cubic BaSi<sub>2</sub>, uniaxial strain ε = +1% along [001]; DFT-PBEsol; E(ε) − E(0): 0.479 meV/atom; applied uniaxial stress (σ > 0 for tension): 0.614 GPa
Co<sub>4</sub>Rh (I4/m), +2% (001) biaxial strain, out-of-plane dimension fixed; SevenNet-l3i5 (machine-learned potential); E(ε) − E(0): 11.45 meV/atom; mean biaxial stress (tension positive): 7.494 GPa